Computed values

Compound & Space group & Theory & Result \\
\hline
hexagonal CaCuAl & P-62m & r2SCAN & formation energy -0.25 eV/atom \\
SrAgSn & Imm2 & r2SCAN & resistivity at 300 K 45.6 μΩ cm \\
Sn2Ge3SeTe4 & Imm2 & PBEsol & formation energy -0.17 eV/atom \\
orthorhombic RbKNa2SeS & Imm2 & PBEsol & bulk modulus 23 GPa \\